DFT results

When SrCd3O4 (space group Cmmm) is calculated with HSE, the cell volume per atom is 14 Å³/atom. We ran r²SCAN on the (001) surface of NaLiTlBi (space group P4/nmm) and found that its surface energy per unit area is 0.4 J/m^2.